First-principles data

1. Cs3Li2Au3Se4 [P2/m]: r2SCAN+rVV10 formation energy -0.93 eV/atom